{"formula": "GaSe2", "sg": "P-1", "case": "freestanding sheet, N = 2 layers", "xc": "rVV10", "orientationally averaged effective hole mass (harmonic average) [m0]": 1.830}
{"formula": "Sn4GeS4Se6", "sg": "Cm", "case": "freestanding sheet, 1-layer", "xc": "rVV10", "computed direct band gap [eV]": 0.488}
{"formula": "TiCrAgS4", "sg": "P2/m", "case": "neutral titanium vacancy, vs. pure elements, 28 atoms/cell", "xc": "DFT-HSE06", "remark": "doubtful: it includes the strain energy of another functional's geometry", "formation enthalpy [eV]": 6.91}
{"formula": "Pd5MnAs", "sg": "P4/mmm", "case": "arsenic-site silicon, 1 of 4 replaced", "xc": "DFT-r2SCAN", "electronic DOS in a window of about ±0.4 eV centered on the Fermi energy [states/eV per atom]": 0.327, "DOS spin polarization near EF [%]": 21.44, "total magnetization of the cell [μB]": 18.07, "maximum local spin moment [μB]": 4.330}
{"formula": "Cd2RaAs2", "sg": "P-3m1", "xc": "PET-MAD-S 1.6 (machine-learned potential)", "lowest zone-centre optic mode frequency (negative when imaginary) [cm-1]": 38.28}
{"formula": "BiIn(101) surface", "sg": "P4/nmm", "case": "13.8 Å thin film", "xc": "vdW-DF3-opt1", "remark": "doubtful", "electronic DOS in a window of about ±0.2 eV centered on the Fermi energy [states/eV per atom]": 0.364}
{"formula": "TiPbO3", "sg": "P2_1/m", "xc": "HSE12", "electron band mass [m0]": 0.71}
{"formula": "Au3Sr(11-20) surface", "sg": "R-3m", "case": "11.7 Å thin film", "xc": "BLYP", "remark": "doubtful: it includes the strain energy of another functional's geometry", "surface formation energy [J m-2]": 0.34}